Computed values

r2SCAN run on Pb₇SnS₆Se₂ in #12 finished: formation energy = -0.6 eV per atom